DFT results

Ag2Cr3TaS8 (R-3m) by AM05 → electronic DOS in a window of about ±0.4 eV centered on the Fermi energy 0.284 states/eV per atom, near-EF spin polarization 47.05 %, maximum site-projected spin moment 2.779 Bohr magnetons
GaIn₆YN₈ (P4̄2m, no. 111), neutral N vacancy (V_N) (next to 3 In and 1 Y), cell size N_atoms = 32 by HSE06 (remark: doubtful) → theoretical largest energy gap near the Fermi level 1.287 eV, net spin magnetic moment per cell 0.250 Bohr magnetons, maximum site-projected spin moment 0.037 Bohr magnetons
Rh2Pt5 (C2/m), (001) surface, 18.2 Å film by OFR2 → electron work function 5.23 eV
BiPd₉Nb₂ (P4/mmm, no. 123), Nb-site Ta (Ta_Nb), 1 of 4 replaced by HSE06 → electronic DOS in a window of about ±0.4 eV centered on the Fermi energy 0.424 states/eV per atom
Al₂FeCrMg₂O₈ (Imm2, no. 44) by PET-OMat-S (machine-learned potential) (remark: not the ground state) → polycrystalline transverse sound velocity 4.252 km/s, Debye temperature from elastic constants 651.5 K
InNiPtHf (F4̄3m, no. 216), (110) face, t_film = 6.8 Å by HISS+SOC (remark: doubtful: it includes the strain energy of another functional's geometry) → surface formation energy 1.64 J m-2
Pb₃MgS₄ (R3̄m, no. 166), (101̄0) face, t_film = 3.5 Å by HSE06 → electron affinity (EA) 3.83 eV
Pd₄W (I4/m, no. 87), (001) face, t_film = 7.6 Å by LDA → electronic DOS in a window of about ±0.2 eV centered on the Fermi energy 0.898 states/eV per atom
BiCu₆AsS₈ (F4̄3m, no. 216) by PET-MAD-S 1.6 (machine-learned potential) → GH 20.94 GPa, Young's modulus E in the Hill approximation 57.51 GPa, highest Γ-point phonon frequency of the simulation cell 308.0 cm^-1, energy relative to the composition-weighted average of Cu₃AsS₄ and Cu₃BiS₄ in their P4̄3m forms 17.17 meV per atom, ν (Hill average) 0.374, longitudinal wave speed cL in a polycrystal 4.573 km/s
In₇Ir₂Ca (I4/mmm, no. 139), (100) face, t_film = 4.6 Å by r2SCAN → electronic DOS in a window of about ±0.2 eV centered on the Fermi energy 0.692 states/eV per atom
CuBC₄N₄ (P4̄3m, no. 215), Cu-site Mn (Mn_Cu), 1 of 4 replaced by HSE06 (remark: doubtful: it includes the strain energy of another functional's geometry) → substitution energy 0.34 eV
AuLaAsH (P3m1, no. 156), (112̄0) face, t_film = 6.5 Å by r2SCAN → theoretical minimum direct energy gap 1.061 eV
Ga₅InTe₃Se₃, neutral Se vacancy (V_Se) (site 1 of 3) in a sheet, 36 atoms per supercell, pure elements as reference by r2SCAN → formation enthalpy 2.87 eV
CuY₂Se (P2₁/m, no. 11), neutral interstitial Y (Yᵢ), 32 atoms per supercell, pure elements as reference by PBEsol → formation enthalpy 3.42 eV
alpha-YC₂, C-site F (F_C), 1 of 16 replaced by r2SCAN+SOC → electronic DOS in a window of about ±0.4 eV centered on the Fermi energy 0.234 states/eV per atom
Sn₂In₃Mg (Cmmm, no. 65), (010) face, t_film = 21.4 Å by HSE06 → theoretical energy gap 0.00 eV
CaLa2CSn (P4/mmm), neutral La interstitial, 30-atom cell, from the pure elements by r2SCAN → formation enthalpy 3.75 eV
Al₄CoRh₂Ir (R3̄m, no. 166), (112̄0) face, t_film = 6.2 Å by r2SCAN → mean nearest-neighbour (NN) spacing 2.514 Å, film thickness measured between the outermost atomic centers 4.284 Å, shortest interatomic contact 2.488 Å
Ga₂Zn₃Se₆ (R3, no. 146) by r2SCAN → lattice parameter along the a axis 6.867 Å, c-axis length 19.36 Å
Mg2Ge (P-62m) by rVV10 → electronic DOS in a window of about ±0.2 eV centered on the Fermi energy 0.248 states/eV per atom
Tl₃U (Pm3̄m, no. 221), U-site La (La_U), 1 of 8 replaced by MVS → electronic DOS in a window of about ±0.4 eV centered on the Fermi energy 0.462 states/eV per atom, near-EF spin polarization 2.37 %, net spin magnetic moment per cell 2.632 Bohr magnetons, maximum site-projected spin moment 2.827 Bohr magnetons
ZrScTe (P4/nmm, no. 129), (001) face, t_film = 7.9 Å by mBEEF → electron work function 2.89 eV
Al₃BN₂P₂ (P3m1, no. 156), neutral P vacancy (V_P) (3-fold site), cell size N_atoms = 32 by r2SCAN → average outward movement of the atoms coordinating the defect site 0.243 Å, maximum host-atom displacement 0.253 Å
γ-MoC (P-6m2), Sn substituting for Mo, 1 in 18 by r2SCAN+SOC (remark: doubtful: it includes the strain energy of another functional's geometry) → substitution energy 5.42 eV
Ca2Rh2In7Sn (Pmm2), middle pair by r2SCAN → electronic DOS in a window of about ±0.4 eV centered on the Fermi energy 0.243 states/eV per atom
BiAu₃Ca₄ (R3̄m, no. 166) by SOGGA → atomic volume 24.3 Å³/atom
NiZrHf₂ (P4/mmm, no. 123), (110) face, t_film = 4.5 Å by r2SCAN+rVV10 → surface formation energy 1.87 J m-2
TlTe (C2/c), Cd substituting for Tl, 1 in 16 by LDA (remark: doubtful: it includes the strain energy of another functional's geometry) → substitution energy 0.24 eV
Pd₅Sc₄Y (P4/mmm, no. 123), Pd-site Cu (Cu_Pd) (site 2 of 3), 1 of 20 replaced by PBEsol → electronic DOS in a window of about ±0.4 eV centered on the Fermi energy 0.689 states/eV per atom
AlYN₂ (Pna2₁, no. 33), Y-site Pb (Pb_Y), 1 of 8 replaced by r2SCAN → substitution energy 5.28 eV
BaZn2 (Imma), (110) surface, 8.4 Å film by PBEsol → mean nearest-neighbour (NN) spacing 2.783 Å, film thickness measured between the outermost atomic centers 6.998 Å, shortest interatomic contact 2.553 Å
GaZnFe₄ (C2/m, no. 12), (110) face, t_film = 7.0 Å by HISS → electronic DOS in a window of about ±0.2 eV centered on the Fermi energy 0.225 states/eV per atom, near-EF spin polarization 7.96 %, maximum site-projected spin moment 3.111 Bohr magnetons